First-principles data

Calculations on MnOF (space group Pna2_1) with r²SCAN+U yield a net spin moment of 1.33 μB per atom.
Calculations on BaThI6 (space group R3) with r²SCAN yield a net spin moment of 0.00 μB per atom.
With r²SCAN+rVV10, we obtain for BaNH (space group I4mm) a net spin moment of 0.00 μB per atom.
With r²SCAN, we obtain for AgFeCr4S8 (space group F-43m) a net spin moment of 0.50 μB per atom.
Calculations on LaCoSi (space group I41md) with GGA-PBE yield a net spin moment of 0.00 μB per atom.
Calculations on Na4Cr5O10 (space group C2/m) with r²SCAN yield a net spin moment of 0.00 μB per atom.
Calculations on Pb5Fe2O7Cl2 (space group I4/mmm) with r²SCAN+U+rVV10 yield a net spin moment of 0.00 μB per atom.
With r²SCAN, we obtain for Zr6Al7B16 (space group P-3m1) a net spin moment of 0.00 μB per atom.
Calculations on CeNiAs (space group P-6m2) with r²SCAN yield a net spin moment of 0.34 μB per atom.
Calculations on thallium metavanadate (space group Cm) with r²SCAN yield a net spin moment of 0.00 μB per atom.
Calculations on Sr2Rh3CuP4 (space group P-4m2) with r²SCAN yield a net spin moment of 0.00 μB per atom.
Calculations on Cs2Mg3SnSb4 (space group P4_2/mcm) with GGA-PBE yield a net spin moment of 0.00 μB per atom.